Compound & System & Method & r(Mg–O) of the bond to the substrate prior to the kick [Å] & Mean F–Mg anchoring bond length, pre-kick [Å] & Mean internal Mg-F bond length of the group before the kick [Å] & net Bader charge on the group before the kick [e] & Atoms-in-molecules (AIM) charge on the kicked Mg before the impulse [e] & pre-recoil average Bader net charge of the magnesium atoms bonded to it [e] \\
\hline
MgO(100) with 2 F substituted for each O at 5.7 per nm², from the bare surface & recoil ejection of MgF4 from the surface, kick along the outward normal to the group MgF4 as a whole with ligands that it shared with its neighbours, which has 1 Mg-O and 8 F-Mg bonds to the surface and whose Mg lies 0.16 Å below the highest atom, 1.41 nm² cell at 0 K & DFT (r2SCAN) & 1.97 & 2.06 & 1.94 & -1.79 & 1.69 & 1.68 \\